Calculated properties

Q: What does HSE06 at r2SCAN's lattice give for interstitial C next to interstitial H in 4H-SiC [P63mc] (4H polytype, charge +1, Cs symmetry, local vibrational mode: the 3rd highest of 6, a bend or wag of H across its bond to C)?
A: The wave number within the harmonic approximation is 1456 cm⁻¹.

Q: What does ωB97X-D3(BJ) give for gaseous SiHBr2⁻ (singlet, anion of: dibromosilyl radical)?
A: The distance between Si and H is 1.524 angstrom, the center–ligand internuclear distance R(Si–Br) is 2.382 angstrom, the angle Br-Si-Br is 99 ° and the Br–Si–H valence angle is 92 °.

Q: What does RPBE//rev-vdW-DF2 give for the reaction CO* → C* + O* on Ru/Si-terminated CsCl-type RuSi(110) (remark: a much lower path may exist)?
A: The activation barrier relative to the adsorbed reactant is 3.33 eV and the apparent activation barrier, referenced to the gas-phase reactant is 1.93 eV.

Task: estimate the DFT (PBEsol) result for Fe on In's site next to a vacancy of In in bixbyite In2O3 [Ia-3] (in the lowest form on its migration path) (remark: a rival form or path lies close; not checked against measurements).
Answer: ΔV_rel (q = -3, EF = EV) 0.8 Å3 and relaxation volume in charge state -3 with the Fermi level at the conduction band minimum -15.1 Å3

Task: estimate the ωB97M-V/SMD//B3LYP-D4 with no outer waters result for the aqueous conversion of [Zr(C2O4)(OH)2(H2O)3] (pentagonal bipyramidal, singlet, ligand bound by 2 carboxyl O) to [Zr(C2O4)(OH)2(H2O)4] (dodecahedral, singlet, ligand bound by 2 carboxyl O) (balanced by liquid water; ligand, in any protonation state: oxalate) (remark: not checked against measurements).
Answer: standard Gibbs free energy change at 25 °C 19.7 kJ/mol

Q: What does r2SCAN+rVV10//rev-vdW-DF2 give for the loss of one H atom from adsorbed CH₃CH₂CH₂ to the Ru(0001) surface, leaving CH₃CH₂CH* and H* (remark: the same calculation in rev-vdW-DF2 missed its lab check)?
A: The activation barrier relative to the adsorbed reactant is 0.25 eV.

Q: What does optB88-vdW//rev-vdW-DF2 give for the loss of one Cl atom from adsorbed BCl₂ to the Ir(111) surface, leaving BCl* and Cl* (remark: not checked against measurements)?
A: The reaction energy E_rxn, non-interacting separate adsorbates is -0.67 eV.

Task: estimate the r2SCAN+rVV10 result for Hf₀.₂₅Zr₀.₇₅O₂:Ce (Pca2₁, Ce on 6.25% of cation sites) (0 GPa, Zr₂₃Hf₇Ce₂O₆₄ quasirandom supercell, single configuration).
Answer: mean Ce charge state from Bader partitioning, positive for electron loss 2.41 e, mean Zr charge state from Bader partitioning, positive for electron loss 2.69 e, mean Hf charge state from Bader partitioning, positive for electron loss 2.73 e and mean O charge state from Bader partitioning, positive for electron loss -1.34 e

Task: estimate the PBEsol on HSE06 geometries result for the model's only N atom bonded to three Al and one Si in the amorphous Si3N4 in a stack of amorphous Al₂O₃/amorphous Si₃N₄ heterostructure (remark: atoms' shifts narrowly missed their lab check; one small model of the interface).
Answer: N 1s ΔBE (initial state) vs. the a-Si₃N₄ interior average -0.02 eV

Q: What does PBEsol with a finer k-mesh on r2SCAN+rVV10 geometries give for a w-Al₀.₆₇Sc₀.₃₃N(0001) capacitor (Pt(111) electrodes, shorted, V = 0) (8 cation planes thick, ordered alloy with zigzag chains of the rarer cation, fcc Pt strained to fit the film, abrupt single-domain model, with 1/3 N removed for each outermost cation at its top interface, polarized toward the top interface) (remark: the same calculation in HSE06 missed its lab check; a band edge may be pinned at the Fermi level)?
A: The electron barrier height for polarization directed away from the interface is 1.35 eV, the electron Schottky barrier height with polarization pointing toward the interface is 0.13 eV, the p-type SBH (polarization away from the interface) is 1.11 eV and the Schottky barrier for holes ΦBp (P toward the contact) is 2.32 eV.

Task: estimate the r2SCAN meta-GGA result for Te on O's site in α-Al2O3 [R-3c] (charge 0) (remark: such values missed their lab check, which had only other elements).
Answer: initial-state Al 2p core-level binding-energy shift relative to the perfect crystal, averaged over 2 atoms 2.3 Å from the defect center -0.21 eV, initial-state Al 2p core-level binding-energy shift relative to the perfect crystal, averaged over 2 atoms 2.4 Å from the defect center -0.23 eV and initial-state Al 2p core-level binding-energy shift relative to the perfect crystal, averaged over 2 atoms 4.5 Å from the defect center -0.26 eV

Q: What does ωB97M-V//PBE0-D3(BJ) give for the gas-phase reaction Mo(PhEt)(CO)3 → Mo(PhEt)(CO)2 + CO (PhEt: ethylbenzene) (remark: this method missed its lab check)?
A: The BDE at 298 K is 204.0 kJ/mol, the reaction Gibbs energy, ΔrG, at T = 298 K and p = 1 bar is 157 kJ/mol, the reaction Gibbs energy, ΔrG, at T = 500 K and p = 1 bar is 124 kJ/mol and the reaction Gibbs energy, ΔrG, at T = 700 K and p = 1 bar is 92 kJ/mol.

Q: What does r2SCAN on HSE06 geometries give for substitutional Ti on the Si site (Ti(Si)) in sinoite (Si₂N₂O) (charge -2, spin 1, about C1 symmetry, nucleus: Si with 3 N at 1.64 to 1.75 Å and 1 O at 1.65 Å, 3.13 Å from the atom with the most spin) (remark: this charge is never the stable one; the ground state is unsure)?
A: The atomic spin population (Voronoi partitioning) is 0.019 electrons.

Q: What does ωB97M-V/C-PCM//B3LYP-D4 give for the aqueous oxidation of the Si-Si bond of SiH(GeH3)(SiH3)-SiH3 (a cluster model of SiGe) by HO2⁻ (explicit solvation by 3 extra waters, 1 molar etchant, oxidation in more than one elementary step) (remark: this method missed its lab check; the change with temperature is unreliable)?
A: The common logarithm of the transition-state theory (TST) rate per bond per second in 1 molar etchant at 80 °C is 5.5.

Task: estimate the r2SCAN+rVV10 result for the reaction Mg* + N2H4(g) → Mg(N2H4)* at a top Mg atom (originally bonded to 5 Cl) on MgCl₂(101̄4) surface (A = 1.56 nm² per surface cell) (remark: not checked against measurements).
Answer: energy change on ligand uptake -1.20 eV

Q: What does transition-state theory on r2SCAN+rVV10 give for RuO4 adsorbed on hydroxylated wurtzite ZnO(0001), with 5.6 bridging OH per nm² (1.08 nm² cell) (remark: not checked against measurements; includes a rearrangement of the surface; the polar slab has an unscreened field)?
A: The Arrhenius activation energy of molecular desorption at 250 °C is 1.07 eV, the log10 of the prefactor of molecular desorption in s⁻¹ at 250 °C is 17.3, the 150 °C rate constant for desorption as the intact molecule, as log10(k/s⁻¹) is 4.5, the 250 °C rate constant for desorption as the intact molecule, as log10(k/s⁻¹) is 6.9, the 350 °C rate constant for desorption as the intact molecule, as log10(k/s⁻¹) is 8.6 and the 450 °C rate constant for desorption as the intact molecule, as log10(k/s⁻¹) is 9.8.

Task: estimate the ωB97X-D3(BJ) result for the reactant complex of the gas-phase reaction CoCp(CO)2 + Si(OH)4 → Co(OSi(OH)3)(CO)2 + CpH (singlet; second reactant: a molecular model of a silanol, in a model with no Si-H; surface modeled: silica).
Answer: r_H–C (bond formed during the reaction) 2.72 angstrom and Mayer bond order for the hydrogen–carbon bond established in the course of the reaction 0.03

Q: What does G0W0 from r2SCAN + r2SCAN+rVV10 relaxation energies give for substitutional Br on the Se site (Br(Se)) in 2H-MoSe₂ (remark: not converged with the cell's size; not checked against measurements)?
A: The transition level ε(+1/0) measured from the VBM is 1.00 eV.

Q: What does r2SCAN meta-GGA give for interstitial Pt (Ptᵢ) in quartz (SiO₂) [P3₂21]?
A: The net atomic charge of Pt from Bader analysis, defect charge state +2 is 0.95 e, the net atomic charge of Pt from Bader analysis, defect charge state +1 is 0.52 e, the net atomic charge of Pt from Bader analysis, defect charge state 0 is -0.18 e and the net atomic charge of Pt from Bader analysis, defect charge state -2 is -1.35 e.

Q: What does r2SCAN on r2SCAN+rVV10 geometries give for a C atom (in C6H6N; bonded to H and 2 C; one of 5 alike) of the adsorbed product of the step OH* + aniline → NHPh* + H2O on hydroxylated anatase TiO2(001), with 4.7 terminal OH per nm² (coverage 0.78 per nm²) (remark: the real surface's full reconstruction is left out; the product may have lower forms)?
A: The ground-state QTAIM charge of C is -0.03 e, the atoms-in-molecules (AIM) charge on C with the core vacancy present and its charge counted is -1.26 e, the Bader electrons gained by the adsorbate upon core-hole creation (overestimates the charge transfer) is 0.23 and the peak-to-peak variation of the initial-state carbon 1s shift among like atoms is 0.25 eV.

Task: estimate the r2SCAN-D4/SMD//B3LYP-D4 with 12 explicit outer waters result for the formation of [SiF₃(OH)₃]²⁻ and H⁺ from [SiF₃(OH)₂]⁻ and H₂O in water (remark: the same calculation in ωB97M-V/SMD missed its lab check; the method's mean absolute error on like measurements is 2.6 log units).
Answer: pKa value at 25 °C 10.1

Q: What does r2SCAN on r2SCAN+rVV10 geometries give for a free-standing (011) slab of monoclinic (P21/c) HfO₂ with 8 cation layers (clean surface, 2×1 supercell) (remark: not checked against measurements)?
A: The specific surface energy (mean of both faces) is 1.75 J m⁻², the excess energy over the monoclinic bulk crystal (space group P21/c) is 509.2 meV per cation and the absolute vacuum-level difference between the two surfaces is 0.00 eV.

Task: estimate the rev-vdW-DF2 result for the dissociation of adsorbed CCHCHCHC into adsorbed CCHCHCC and H on the Al/Ir-terminated IrAl(110) surface (remark: not checked against measurements).
Answer: reaction energy E_rxn, non-interacting separate adsorbates 0.66 eV

Task: estimate the LAK on r2SCAN geometries result for an O atom (bonded to 1 Ga and 2 Zn; 2.89 Å from the defect) at an O vacancy holding one H (charge +1; as H on metal; the missing O was bonded to 2 Ga and 1 Zn; nearest metals Ga at 1.8 Å, Zn at 1.9 Å, Zn at 2.5 Å, Ga at 3.2 Å and Zn at 3.6 Å) in amorphous Ga-Zn oxide (Ga:Zn = 1:2) (remark: such values missed their lab check; a learned potential made the glass; includes a lasting rearrangement of the glass).
Answer: C_Q (e²qQ/h) of ¹⁷O 4.76 MHz